| compound | symmetry | functional | remark | formation energy referenced to the Amm2 phases of Sn5Si3 and Pb5Si3 [meV/atom] |
|---|---|---|---|---|
| orthorhombic Sn2Pb3Si3 | #38 | MACE-MPA-0 (machine-learned potential) | doubtful: the cell and its end members may not have kept one structure | 33.29 |